Compound, Space group, Case, Theory, Result
sodium tin selenide (Na4SnSe4), "P-42_1c, no. 114", "(001) surface plane, slab thickness = 14.5 Å", DFT-HSE06, electron affinity χ 3.72 eV
Ag4TeSe3S2, "Cm, no. 8", -, DFT-r2SCAN, V/N 20.9 A^3/atom
KSrBrI2, "Cmcm, no. 63", "S incorporated on the Br sublattice (SBr), 25% S doping", PBEsol+D3(BJ), net spin magnetization integrated over the cell 1 μ_B; max. atomic spin moment ms 0.412 μ_B
BaRhB, P4/nmm, "Cu substituting for Rh, 1 in 8", DFT-PBEsol, density of electronic states g(E) within roughly 0.4 eV on either side of the Fermi level 0.664 states/eV per atom